Computed values

compound	case	functional	remark	result
SiH4* on Si-terminated tetragonal WSi2(112) precovered with 7.2 Si*/nm²	1.24 nm² of surface per periodic cell	RPBE//rev-vdW-DF2	the same calculation in rev-vdW-DF2 missed its lab check on clean surfaces	adsorbate binding energy (negative = attractive) 0.14 eV; adsorption energy penalty vs. the clean surface (positive = weaker binding) 0.04 eV
Co(CO)3(NO) on Al/Co-terminated CoAl(110) with 17.6 preadsorbed Co atoms per nm²	0.91 nm² of surface per periodic cell	r²SCAN+rVV10//rev-vdW-DF2	the same calculation in rev-vdW-DF2 missed its lab check on clean surfaces; the energy of spin polarization is rev-vdW-DF2's; it may split as it lands; the slab's lower magnetic state isn't used	adsorbate binding energy (negative = attractive) -5.42 eV
AlH(CH3)2 adsorbed on the mixed aluminum/scandium-terminated (111) face of Al3Sc already covered with 8.6 bromine atoms per square nanometer	1.16 nm² of surface per periodic cell	optB88-vdW//rev-vdW-DF2	the same calculation in rev-vdW-DF2 missed its lab check on clean surfaces	adsorbate binding energy (negative = attractive) -0.88 eV
pyridine adsorbed on fluorinated bixbyite Y2O3(111), with 9.3 F per nm²	molecular adsorption, coverage 0.52 nm⁻²	ωB97M-V//r²SCAN+rVV10	not checked against measurements; one of several forms of this termination	electronic adsorption energy ΔE_ads, exothermic negative -1.13 eV
Co(CO)3(NO) adsorbed on Co/Si-terminated CoSi(100) precovered with 2.6 N(CH3)2 per nm²	1.17 nm² cell	rev-vdW-DF2	this method missed its lab check on clean surfaces; a pose with a barely broken bond is lower; an adsorbed state may be short-lived; it may split as it lands	adsorbate binding energy (negative = attractive) -1.99 eV
CH3 adsorbed on Si-terminated IrSi(011) (axes b < a < c) precovered with 5.1 F per nm²	1.57 nm² cell	r²SCAN+rVV10//rev-vdW-DF2	the same calculation in rev-vdW-DF2 missed its lab check on clean surfaces	adsorbate binding energy (negative = attractive) -2.01 eV; adsorption energy penalty vs. the clean surface (positive = weaker binding) 0.70 eV
Pd(111) with adsorbed SiH3(NiPr2) and no other surface species or termination layer	molecular adsorption, coverage 0.95 nm⁻²	r²SCAN+rVV10	this method missed its lab check; at best metastable, as a reacted form is lower in r2SCAN+rVV10	electronic adsorption energy ΔE_ads, exothermic negative -1.14 eV
C5H5N adsorbed on bare NiO(100)	molecular adsorption, coverage 0.73 nm⁻²	HSE06-D3//r²SCAN+rVV10	not checked against measurements; no Hubbard U	electronic adsorption energy ΔE_ads, exothermic negative -1.15 eV
PH3 on Si-terminated Mo5Si3(110)	-	rev-vdW-DF2	this method missed its lab check	adsorbate binding energy (negative = attractive) -1.40 eV
SiH2(NEt2)2 adsorbed on Ge(100)-(2×1), with one OH and one H on each dimer, and every OH on the same side of the row	coverage 0.39 per nm², intact	rev-vdW-DF2//r²SCAN+rVV10	not checked against measurements; at best metastable, as a reacted form is lower in r2SCAN+rVV10	electronic adsorption energy ΔE_ads, exothermic negative -0.80 eV
CH3 on Al-terminated RuAl(100) pre-covered with 2.5 EtCp nm⁻²	1.61 nm² of surface per periodic cell	optB88-vdW//rev-vdW-DF2	the same calculation in rev-vdW-DF2 missed its lab check on clean surfaces; the layer rearranges into a higher form than its reference, and a lower one may exist; the search may have missed a lower arrangement of the layer	adsorbate binding energy (negative = attractive) -2.07 eV
NF3 adsorbed on θ-TaN(0001), with a full layer of NH in the places of the next N	coverage 1.12 per nm², intact	rev-vdW-DF2	not checked against measurements; an idealized termination; at best metastable, as a reacted form is lower in r2SCAN+rVV10	electronic adsorption energy ΔE_ads, exothermic negative -0.14 eV
Si2Cl6 bound to hydroxylated monoclinic HfO2(001), areal density of bridging OH 7.6/nm²	molecular adsorption, coverage 0.95 nm⁻²	ωB97M-V//r²SCAN+rVV10	not checked against measurements; partly dissociated, with a bond stretched by over 18%	electronic adsorption energy ΔE_ads, exothermic negative -2.40 eV
bare m-WO3(001) with adsorbed HBr	molecular adsorption, coverage 0.92 nm⁻²	r²SCAN+rVV10	not checked against measurements; at best metastable, as a reacted form is lower in r2SCAN+rVV10	electronic adsorption energy ΔE_ads, exothermic negative -0.63 eV
CH3(ads) on N(CH3)2-precovered Mo(110) with a N(CH3)2 areal density of 4.5 × 10^14 cm⁻²	1.12 nm² of surface per periodic cell	RPBE//rev-vdW-DF2	the same calculation in rev-vdW-DF2 missed its lab check on clean surfaces; the layer rearranges into a higher form than its reference, and a lower one may exist	adsorbate binding energy (negative = attractive) -1.21 eV; adsorption energy penalty vs. the clean surface (positive = weaker binding) 0.83 eV
atomic N adsorbed on bare monoclinic ZrO2(001)	coverage 0.93 per nm²	RPBE-D3//r²SCAN+rVV10	not checked against measurements; distant slab atoms move, so it may depend on the cell's size; the surface is metastable, as it has a lower form; a bond of the surface opens	electronic adsorption energy ΔE_ads, exothermic negative -2.32 eV; adsorption energy referenced to half a gas-phase N2 molecule 2.74 eV
(CH3)3CNH2 on the methylcyclopentadienyl-modified Ir(111) slab (initial MeCp surface density 1.9 per nm²)	1.61 nm² of surface per periodic cell	rev-vdW-DF2	this method missed its lab check on clean surfaces	adsorbate binding energy (negative = attractive) -1.29 eV
CH3 adsorbate on Al/Cu-terminated η2-CuAl(001) slab (axes b < c < a)	-	rev-vdW-DF2	this method missed its lab check	adsorbate binding energy (negative = attractive) -2.46 eV; reaction energy of formation from gaseous CH4 and gaseous H2 0.00 eV
O3 on the (0001) face of α-quartz SiO2 with 9.7 F per nm²	molecular adsorption, coverage 0.70 nm⁻²	HSE06-D3//r²SCAN+rVV10	not checked against measurements	electronic adsorption energy ΔE_ads, exothermic negative -0.14 eV
AlCpCl2 adsorbed on Al-terminated D023-ZrAl3(110)	-	r²SCAN+rVV10//rev-vdW-DF2	the same calculation in rev-vdW-DF2 missed its lab check	adsorbate binding energy (negative = attractive) -2.31 eV; E_form using solid Al and CH4, HCl and H2 gases as references 1.90 eV
Si2H6 on Me-amd-precovered Ni/Si-terminated NiSi(111) (1.9 Me-amd/nm²)	1.54 nm² cell, Me-amd: N,N'-dimethylacetamidinate	RPBE//rev-vdW-DF2	the same calculation in rev-vdW-DF2 missed its lab check on clean surfaces; an adsorbed state may be short-lived; the search may have missed a lower arrangement of the layer	adsorbate binding energy (negative = attractive) 0.74 eV
pyridine adsorbed on AlN(10-10), with one NH2 on each top Al and one H on each top N	molecular adsorption, coverage 1.08 nm⁻²	RPBE-D3//r²SCAN+rVV10	not checked against measurements	electronic adsorption energy ΔE_ads, exothermic negative -0.47 eV
BCl3 adsorbed at the bare (100) facet of TaC	molecular adsorption, coverage 0.78 nm⁻²	r²SCAN+rVV10	this method missed its lab check	electronic adsorption energy ΔE_ads, exothermic negative -2.24 eV
EtOH adsorbed on fluorinated MgO(111), with 13.1 bridging F per nm²	coverage 1.09 per nm², intact	ωB97M-V//r²SCAN+rVV10	not checked against measurements	electronic adsorption energy ΔE_ads, exothermic negative -0.26 eV
SiH3Br adsorbed on Mo/Si-terminated tetragonal MoSi2(110)	-	rev-vdW-DF2	this method missed its lab check	adsorbate binding energy (negative = attractive) -1.79 eV; formation energy referenced to gas-phase SiH4, HBr and H2 -2.52 eV
SiH2Cl2/c(2×2)-Cl/Cu(100), θ(Cl) = 0.5 ML in fourfold hollow sites	molecular adsorption, coverage 0.99 nm⁻²	r²SCAN+rVV10	not checked against measurements	electronic adsorption energy ΔE_ads, exothermic negative -0.32 eV
HF adsorbed on Si-terminated C54-TiSi2(111) precovered with 15.4 F per nm²	1.36 nm² cell	optB88-vdW//rev-vdW-DF2	the same calculation in rev-vdW-DF2 missed its lab check on clean surfaces; the surface itself rearranges; the layer rearranges into a lower form than its reference; the layer has a lower arrangement that the search missed; may include a further rebuilding of the surface	adsorbate binding energy (negative = attractive) -0.37 eV; adsorption energy penalty vs. the clean surface (positive = weaker binding) -0.15 eV
SiH2I2 adsorbed on bare rutile TiO2(110)	coverage 0.87 per nm², intact	r²SCAN+rVV10 in VASP	not checked against measurements; depends on the slab's thickness; at best metastable, as a reacted form is lower in r2SCAN+rVV10	electronic adsorption energy ΔE_ads, exothermic negative -0.89 eV
Si2Cl6 on Si-precovered (13.7 nm⁻²), Si-terminated NbSi2(10-12)	1.53 nm² of surface per periodic cell	rev-vdW-DF2	this method missed its lab check on clean surfaces; the layer has a lower arrangement that the search missed	adsorbate binding energy (negative = attractive) -0.61 eV; adsorption energy penalty vs. the clean surface (positive = weaker binding) -0.09 eV
Al(CH3)Cl2 on Al-terminated NiAl(100)	-	RPBE//rev-vdW-DF2	the same calculation in rev-vdW-DF2 missed its lab check	adsorbate binding energy (negative = attractive) -1.71 eV; E_form using solid Al and CH4, HCl and H2 gases as references -3.13 eV
MoCl5 adsorbed on the fluorinated wurtzite ZnO(10-10) surface with a surface F density of 11.9 nm⁻²	molecular adsorption, coverage 0.75 nm⁻²	HSE06-D3//r²SCAN+rVV10	not checked against measurements; partly dissociated, with a bond stretched by over 18%; the surface is metastable, as it has a lower form; at best metastable, as a reacted form is lower in r2SCAN+rVV10; a bond of the surface opens	electronic adsorption energy ΔE_ads, exothermic negative -2.31 eV
RhCp(CO)2 adsorbed on Rh(111) precovered with 7.6 CO per nm²	1.57 nm² of surface per periodic cell	RPBE//rev-vdW-DF2	the same calculation in rev-vdW-DF2 missed its lab check on clean surfaces	adsorbate binding energy (negative = attractive) -0.06 eV